First-principles data

We ran r2SCAN meta-GGA on a Zn atom (bonded to 4 O; to 5 O without the defect; 2.40 Å from the defect) at an O vacancy (charge +2; the missing O was bonded to 2 In and 2 Zn; nearest metals Zn at 2.3 Å, Zn at 2.4 Å, In at 2.4 Å, In at 2.7 Å and Zn at 2.9 Å) in amorphous indium zinc oxide with an atomic In:Zn ratio of 1:5 (remark: such values missed their lab check; a learned potential made the glass) and found that its ⁶⁷Zn NQCC (C_Q) is 18.3 MHz and its asymmetry parameter of the nuclear quadrupole interaction is 0.68. We ran r2SCAN meta-GGA on a Zn atom (with a share of the trapped electrons; neighbours O at 1.96, 2.06 and 2.15 Å; nearest metal Ga at 2.43 Å; 6.21 Å from the defect) at interstitial H (charge -1; as a hydroxyl; nearest metals Ga at 2.3 Å, Zn at 2.4 Å, Zn at 2.6 Å, Zn at 2.7 Å and Zn at 3.0 Å) in amorphous Ga-Zn oxide (Ga:Zn = 1:2) (remark: such values missed their lab check; a learned potential made the glass; metals trap two of the electrons, and in HSE06 such forms are almost never as stable as charge +1; includes a lasting rearrangement of the glass) and found that its ⁶⁷Zn NQCC (C_Q) is 25.9 MHz and its asymmetry parameter of the nuclear quadrupole interaction is 0.49. We ran r2SCAN meta-GGA on a Zn atom (with a share of the trapped electrons; neighbours O at 1.99 and 2.04 Å; nearest metal Zn at 2.38 Å; 2.75 Å from the defect) at interstitial H (charge -1; as a hydroxyl; nearest metals Ga at 2.4 Å, Zn at 2.6 Å, Zn at 2.7 Å, Zn at 3.1 Å and Ga at 3.2 Å) in amorphous gallium zinc oxide with an atomic Ga:Zn ratio of 2:1 (remark: such values missed their lab check; a learned potential made the glass; metals trap two of the electrons) and found that its ⁶⁷Zn NQCC (C_Q) is 37.7 MHz and its asymmetry parameter of the nuclear quadrupole interaction is 0.39. When a Zn atom (bonded to 4 O; 3.90 Å from the defect) at an O vacancy (charge 0; the missing O was bonded to 4 Zn; nearest metals Zn at 1.5 Å, Zn at 1.5 Å, Zn at 1.9 Å, Zn at 2.4 Å and Zn at 3.4 Å) in amorphous gallium zinc oxide with an atomic Ga:Zn ratio of 1:5 is calculated with HSE06 on r²SCAN geometries (remark: such values missed their lab check; a learned potential made the glass), the ⁶⁷Zn NQCC (C_Q) is -18.3 MHz. We ran HSE06 on r²SCAN geometries on a Zn atom (bonded to 5 O; 2.63 Å from the defect) at interstitial H (charge -1; as H on metal; nearest metals In at 1.8 Å, Ga at 1.9 Å, In at 2.5 Å, Zn at 2.6 Å and In at 3.2 Å) in amorphous multicomponent oxide with In, Ga and Zn cations in a mole ratio of 2:3:1 (remark: such values missed their lab check; a learned potential made the glass; usually not the lowest form at this charge) and found that its ⁶⁷Zn NQCC (C_Q) is -5.6 MHz. We ran HSE06 on r²SCAN geometries on a Zn atom (bonded to 5 O; 3.23 Å from the defect) at an O vacancy (charge 0; the missing O was bonded to 2 In and 1 Zn; nearest metals In at 1.6 Å, Zn at 1.6 Å, In at 2.1 Å, Zn at 2.9 Å and Zn at 3.2 Å) in amorphous indium zinc oxide with an atomic In:Zn ratio of 1:2 (remark: such values missed their lab check; a learned potential made the glass; the sign means little, as η is near 1) and found that its ⁶⁷Zn NQCC (C_Q) is 15.4 MHz. We ran r2SCAN meta-GGA on a Zn atom (neighbours O at 1.94, 1.98 and 2.16 Å; H at 1.60 Å; nearest metal Zn at 2.86 Å; 1.6 Å from the defect) at an O vacancy with one H 2.8 Å away (charge -1; as H on metal; the missing O was bonded to 2 Ga and 2 Zn; the metals nearest to the vacant site are Ga at 1.5 Å, Ga at 1.6 Å, Zn at 2.5 Å, Zn at 2.8 Å and Ga at 3.6 Å) in reduced-density amorphous InGaZnO4 (ρ = 5.24 g cm⁻³) (remark: such values missed their lab check; a learned potential made the glass; metals trap two of the electrons, and in HSE06 such forms are almost never as stable as charge +1) and found that its ⁶⁷Zn NQCC (C_Q) is 27.0 MHz and its asymmetry parameter of the nuclear quadrupole interaction is 0.73. We ran HSE06 on r²SCAN geometries on a Zn atom (with a share of the trapped electrons; neighbours O at 2.07, 2.12 and 2.15 Å; nearest metal Ga at 2.34 Å; 3.4 Å from the defect) at interstitial H (charge -1; as a hydroxyl; nearest metals Ga at 2.3 Å, Zn at 2.5 Å, Ga at 2.5 Å, Ga at 2.8 Å and Zn at 3.0 Å) in amorphous multicomponent oxide with In, Ga and Zn cations in a mole ratio of 1:1:2 (remark: such values missed their lab check; a learned potential made the glass; metals trap two of the electrons, and in HSE06 such forms are almost never as stable as charge +1; includes a lasting rearrangement of the glass; the sign means little, as η is near 1) and found that its ⁶⁷Zn NQCC (C_Q) is 28.8 MHz and its asymmetry parameter of the nuclear quadrupole interaction is 0.93. When a Zn atom (bonded to 4 O; 3.44 Å from the defect) at an O vacancy holding one H (charge -1; as H on metal; the missing O was bonded to 3 In; nearest metals In at 2.1 Å, In at 2.2 Å, In at 2.3 Å, Zn at 3.1 Å and Zn at 3.2 Å) in amorphous indium zinc oxide with an atomic In:Zn ratio of 1:1 is calculated with r2SCAN meta-GGA (remark: such values missed their lab check; a learned potential made the glass; it may ionize in a larger cell; metals trap two of the electrons, and in HSE06 such forms are almost never as stable as charge +1), the ⁶⁷Zn NQCC (C_Q) is 35.4 MHz and the asymmetry parameter of the nuclear quadrupole interaction is 0.32. We ran LAK on r²SCAN geometries on a Zn atom (bonded to 4 O; 3.50 Å from the defect) at an O vacancy (charge +2; the missing O was bonded to 1 In and 2 Zn; nearest metals Zn at 2.2 Å, In at 2.2 Å, Zn at 2.2 Å, Zn at 2.5 Å and Zn at 2.8 Å) in amorphous indium zinc oxide with an atomic In:Zn ratio of 1:3 (remark: such values missed their lab check; a learned potential made the glass) and found that its ⁶⁷Zn NQCC (C_Q) is 21.7 MHz. When a Zn atom (bonded to 5 O at 2.01 to 2.15 Å) in amorphous multicomponent oxide with In, Ga and Zn cations in a mole ratio of 1:1:4 (defect-free quenched configuration #5) is calculated with LAK on r²SCAN geometries (remark: such values missed their lab check; a learned potential made the glass), the ⁶⁷Zn NQCC (C_Q) is 19.0 MHz. We ran r2SCAN meta-GGA on a Zn atom (bonded to 4 O and 1 H; to 4 O without the defect; 2.11 Å from the defect) at interstitial H (charge -1; as H on metal; nearest metals Zn at 1.7 Å, Ga at 1.9 Å, Zn at 2.1 Å, Ga at 2.4 Å and Zn at 2.9 Å) in amorphous multicomponent oxide with In, Ga and Zn cations in a mole ratio of 1:3:6 (remark: such values missed their lab check; a learned potential made the glass; usually not the lowest form at this charge) and found that its ⁶⁷Zn NQCC (C_Q) is -15.6 MHz and its asymmetry parameter of the nuclear quadrupole interaction is 0.80.